Calculated properties

LaMg6In6 (space group Immm) | r2SCAN | colour CIELAB (L*) 88 | colour CIELAB (a*) 0.00 | colour CIELAB (b*) -1 | colour CIELAB (C*) 2
NbTcSi (space group P-62m) | r2SCAN | colour CIELAB (L*) 80 | colour CIELAB (a*) 2 | colour CIELAB (b*) 0.00 | colour CIELAB (C*) 2
CaY2Au6 (space group P6/mmm) | r2SCAN | colour CIELAB (L*) 81 | colour CIELAB (a*) -5 | colour CIELAB (b*) 16 | colour CIELAB (C*) 17
NiRh4CuAl2 (space group P4/mmm) | r2SCAN | colour CIELAB (L*) 82 | colour CIELAB (a*) 0.00 | colour CIELAB (b*) 4 | colour CIELAB (C*) 4
AuInTe (space group P3m1) | r²SCAN+rVV10 | colour CIELAB (L*) 81 | colour CIELAB (a*) 1 | colour CIELAB (b*) -6 | colour CIELAB (C*) 6
BaMg2PtGa (space group I4mm) | r2SCAN | colour CIELAB (L*) 82 | colour CIELAB (a*) 3 | colour CIELAB (b*) 7 | colour CIELAB (C*) 7
Zr2Pt9Ge (space group P4/mmm) | r2SCAN | colour CIELAB (L*) 80 | colour CIELAB (a*) 1 | colour CIELAB (b*) -2 | colour CIELAB (C*) 3
MoRh2Pd (space group Pmmn) | r2SCAN | colour CIELAB (L*) 85 | colour CIELAB (a*) -1 | colour CIELAB (b*) -2 | colour CIELAB (C*) 2